| formula | system | method | remark | result |
|---|---|---|---|---|
| (2×1)-reconstructed silicon (100) surface with one hydrogen atom bonded to each dimer atom | one impact of a neutral 15 eV Ar atom, normal incidence, aimed 0.1 Å from the middle of the widest gap between the top atoms, path passing 1.91 Å from Si 1.2 Å below the top and 0.15 Å from Si 2.5 Å below the top, slab at 0 K | PBEsol molecular dynamics | not checked against measurements; one trajectory, not a mean | kinetic energy Ek of Ar after scattering from the surface 0.89 eV; fraction of incident energy retained by the reflected Ar 5.9 % |
| fluorinated monoclinic HfO2(-111) with 18.3 F per nm², after 4.6 exchanges per nm² of O for 2 F | one impact of a neutral 25 eV Ar atom, normal incidence at 0 K, aimed 0.1 Å off the highest Hf, the path missing an F 1.2 Å above the top by 1.35 Å and a second F 1.0 Å above the top by 1.67 Å | r²SCAN molecular dynamics | not checked against measurements; the total energy wasn't well conserved; one trajectory, not a mean | kinetic energy Ek of Ar after scattering from the surface 7.35 eV; fraction of incident energy retained by the reflected Ar 29.4 % |
| bare W(110) surface | one impact of a neutral 50 eV Ar atom, incidence angle 75° from the surface normal, impact parameters 1.79 and 1.24 Å to two top-layer W atoms, slab at 0 K | r²SCAN molecular dynamics | the error in the total energy is over a tenth of the energy lost; one trajectory, not a mean | kinetic energy Ek of Ar after scattering from the surface 49.14 eV; fraction of incident energy retained by the reflected Ar 98.3 % |
| β-Si3N4(0001) with a density of 6.0 nm⁻² F and 6.0 nm⁻² NH | one impact of a neutral 50 eV Ar atom, normal incidence, b(H) = 0.15 Å and b(N) = 0.52 Å, with H 0.7 Å above and N 0.2 Å below the top, Ts = 0 K | r²SCAN molecular dynamics | not checked against measurements; one trajectory, not a mean | kinetic energy Ek of Ar after scattering from the surface 4.13 eV; fraction of incident energy retained by the reflected Ar 8.3 %; kinetic energy of the H ejected from the front 5.24 eV; exit angle of the H ejected from the front (from the normal) 56 degrees; angle of reflection θr of Ar relative to the normal 9 deg; scattering angle of reflected Ar relative to the incident direction 171 deg |
| clean m-ZrO2(-111) | one impact of a neutral 25 eV Ar atom, incidence along the normal, b = 1.71 Å to O at the top and b = 0.10 Å to Zr at depth 0.9 Å below the top, aimed 0.1 Å from the highest Zr atom, slab at 0 K | r²SCAN molecular dynamics | not checked against measurements; one trajectory, not a mean | kinetic energy Ek of Ar after scattering from the surface 5.74 eV; fraction of incident energy retained by the reflected Ar 23.0 %; angle of reflection θr of Ar relative to the normal 15 deg; scattering angle of reflected Ar relative to the incident direction 165 deg |
| bare Cu(100) surface | one impact of a neutral 50 eV Ar atom, θ = 0°, trajectory passing 0.95 Å from one outermost Cu and 1.75 Å from a second outermost Cu, substrate at 0 K | r²SCAN molecular dynamics | one trajectory, not a mean | kinetic energy Ek of Ar after scattering from the surface 1.16 eV; fraction of incident energy retained by the reflected Ar 2.3 %; angle of reflection θr of Ar relative to the normal 23 deg; scattering angle of reflected Ar relative to the incident direction 157 deg |